Calculated properties

Zr6Hf2ON in No. 225, -1% strain applied along the [110] axis; r²SCAN; theoretical density: 8.320 g/cm^3; average distance from each atom to its closest neighbor: 2.441 Å; shortest N nearest-neighbour distance: 2.248 Å; longest N–neighbour distance in the first coordination sphere: 2.267 Å; strain averaged over the two transverse directions: 0.263 %
Mg7PbS6Se2 in No. 156; HSE06; volume per atom: 24.9 Å³/atom
Co7W in No. 225; EAM (force field); lowest ω_opt(Γ) (< 0 if imaginary): 43.32 cm⁻¹
N in No. 15, external pressure of 2 GPa; BEEF-vdW; conduction-band effective mass: 1.86 mₑ
LaZnGa in Ima2; r²SCAN; E_f: -0.60 eV atom⁻¹
Y3MgLi2S6 in No. 12, under +2.25% shear between [001] and [010]; PBEsol; mean density of states in a window of roughly ±0.4 eV centred on E_F: 0.219 states/eV per atom; total energy per atom referenced to zero strain: 1.130 meV/atom; shear stress τ: 0.833 GPa
V6AlGa in Amm2, on the lattice of Ta6AlGa; LAK; mean density of states in a window of roughly ±0.2 eV centred on E_F: 1.024 states/eV per atom
Co3Ru6Mo in No. 156, under biaxial strain of +1% in the (10-10) plane; PBEsol; mean density of states in a window of roughly ±0.2 eV centred on E_F: 1.020 states/eV per atom; spin polarization near E_F: -7.83 %; largest on-site spin moment: 1.472 μB; total energy per atom referenced to zero strain: 4.426 meV/atom; average in-plane stress (tensile positive): 5.297 GPa
Al6PtCo in No. 160, using the CoNiAl6 cell parameters; PBEsol+DMFT; theoretical bandgap: 0.00 eV
Cr7Si in No. 200; PBEsol; E_f: -0.13 eV atom⁻¹
Al2CoIr in No. 123, under biaxial strain of +1% in the (001) plane; r2SCAN+SOC; mean density of states in a window of roughly ±0.2 eV centred on E_F: 0.203 states/eV per atom; largest on-site spin moment: 0.644 μB; maximum absolute site-resolved orbital moment m_orb: 0.020 μB
Ni3Pd in No. 44, non-spin-polarized; PBEsol; a-axis length: 2.591 Å; lattice constant b: 8.283 Å; lattice constant c: 4.297 Å; theoretical density: 10.17 g/cm^3; average distance from each atom to its closest neighbor: 2.472 Å